Computed values

## H interstitial near the interface of fully strained Al0.25Ga0.75As on GaAs(001), 5.6 Å into the Al0.25Ga0.75As from interface 1, bonded to 1 As + 1 Ga at charge +1, bonded to 1 Al at charge -1
HSE06 results
remark: one site in one model; this method missed its lab check
isotropic hyperfine coupling constant A_iso of the 75As nucleus with the most spin density, charge state 0: 309.8 MHz

## As dangling bond (backed by one Al, one Ga and one In) with added O near the interface of Al2O3 on As-terminated In0.5Ga0.5As(001), bottom As-terminated (001) In0.5Ga0.5As/Al2O3 interface #2, site 0.8 Å into In0.5Ga0.5As
HSE06 results
remark: one site in one model; the passivant also bonds to other atoms; this method missed its lab check
isotropic hyperfine coupling constant A_iso of the 75As nucleus with the most spin density, charge state 0: 450.4 MHz